Simulation summary

Within GGA-PBEsol, O substituting for N in Y2ScAlN4 (space group I-4) (6.25% O) (remark: doubtful: the moment doesn't fit the electron count, so bands are partly filled on this k-mesh) is found to have a total magnetization of the cell of 0.700 μ_B and a largest atomic spin magnetic moment of 0.061 μ_B.

Within HSE12, substitutional aluminum on the cobalt site in FeCo$_2$InN (space group P2/m, monoclinic) (1 out of 12) (remark: doubtful: the cells may be in different spin or electronic states, so their differences needn't come from the stated change) is found to have a total magnetization of the cell of 30.76 μ_B and a largest atomic spin magnetic moment of 2.892 μ_B.

A neutral I interstitial in RbZnI3 (space group C2/m) (30-atom cell) was studied in r²SCAN+D3(BJ), where its total magnetization of the cell equals 1 μ_B and its largest atomic spin magnetic moment equals 0.508 μ_B.

Within rVV10, substitutional antimony on the hafnium site (4-fold site) in HfZrS$_3$Te (space group P2/m, monoclinic) (1 out of 4) (remark: doubtful) is found to have a total magnetization of the cell of 0.341 μ_B and a largest atomic spin magnetic moment of 0.051 μ_B.

Within LDA+U, Y substituting for Ba (8-fold site) in Ba6Ni5O15 (space group R32) (1 in 6) is found to have a total magnetization of the cell of 5 μ_B and a largest atomic spin magnetic moment of 1.772 μ_B.

Substitutional antimony on the magnesium site in wurtzite-derived Mg$_2$PN$_3$ (12.5% Sb-doped) was studied in WC, where its total magnetization of the cell equals 1 μ_B and its largest atomic spin magnetic moment equals 0.445 μ_B.

Substitutional bismuth on the selenium site (next to 3 Ba, 1 Ca and 2 Sn) in Ba$_2$CaSnSe$_4$ (space group P2/m, monoclinic) (1 out of 16) was studied in GGA-PBEsol, where its total magnetization of the cell equals 1 μ_B and its largest atomic spin magnetic moment equals 0.196 μ_B.

Within GGA-PBEsol, neutral interstitial iridium in Mg$_2$IrInO$_6$ (space group R3, rhombohedral) (40-site supercell) (remark: not the ground state) is found to have a total magnetization of the cell of 3 μ_B and a largest atomic spin magnetic moment of 0.517 μ_B.